Calculated properties

adsorbate-free Ru(0001) against model SiOCH (methylated a-SiO2, 2.8 Si-bound CH3 and 1.4 OH per square nanometre), initial uptake of bis(ethylcyclopentadienyl)ruthenium after the inhibitor benzenethiol (100 Pa; a layer with a one-molecule gap in each cell wherever it stays), partial pressure of the precursor: 10 Pa by transition-state theory on r²SCAN+rVV10 (no better than guessing on published processes) (remark: this method missed its lab check on sticking probabilities; first steps on ideal surfaces, not a film's selectivity; one patch of a glass that a learned potential made; the limits are for a further step that takes 1 s or no time; the slab may have a lower form; this approach missed its lab check on selectivity; uptake on Ru(0001) may be too high; uptake on SiOCH may be too high) → lower limit of log10 r_uptake(Ru(0001)) − log10 r_uptake(SiOCH) at 150 °C 18.8, upper limit of log10 of the uptake rate on Ru(0001) over that on SiOCH at 150 °C 22.8